Calculated properties

crystal; system; theory; remark; result
gaseous furan; -; binary-encounter-Bethe (BEB) theory on G0W0 levels//ωB97X-D3(BJ); not checked against measurements; "total cross section for ionization by electron impact at 10 eV 0.172 Å²; total cross section for ionization by electron impact at 12 eV 0.677 Å²; total cross section for ionization by electron impact at 15 eV 1.57 Å²; total cross section for ionization by electron impact at 20 eV 3.63 Å²; total cross section for ionization by electron impact at 30 eV 6.96 Å²; total cross section for ionization by electron impact at 50 eV 9.86 Å²"
hydroxylated rutile SnO2(110), with 4.7 terminal OH and 4.7 bridging OH per nm²; "Sn atom (in C4H12N2Sn; bonded to 2 N, and to 2 O of the surface) of the adsorbed product of the step O-H* + O-Sn(NMe2)3* → (O)2Sn(NMe2)2* + HNMe2 (earlier: Sn(NMe2)4 binds at O-H and loses NMe2 as HNMe2), coverage 0.78 per nm²"; HSE06 ΔSCF on r2SCAN+rVV10 geometries; "not checked against measurements; the product may have lower forms"; core-level shift ΔEB of Sn 3d5/2 referenced to Sn bonded to 4 N in isolated TDMASn molecules 0.85 eV